* AlN, layered hexagonal, buckling suppressed by constraint, In dopant on 16.7% of cation sites, in-plane cell vectors of the wurtzite phase's (0001) plane scaled by -1% biaxial strain, one special quasi-random Al40In8N48 cell: DFT-PBEsol (remark: the same calculation in HSE06 missed its lab check) calculated energy band gap (counting any defect levels) 2.45 eV
* Mg/Ti co-substituted wurtzite GaN with cation-site fractions of 25% Mg and 25% Ti, fully relaxed, one Ga24Mg12Ti12N48 SQS, uniform switching through the layered hexagonal (P6_3/mmc) structure: HSE06 on r2SCAN+rVV10 geometries calculated energy band gap (at the transition state) 2.06 eV